[DFT (PBE)] (100)-oriented Co2HfSi2 surface in No. 139, film thickness 7.4 Å: work function = 4.56 eV
[DFT (PBEsol)] Fe3Ni, (111) thin film, roughly 8 Å in thickness, outermost Fe sites occupied by Pt: work function = 5.37 eV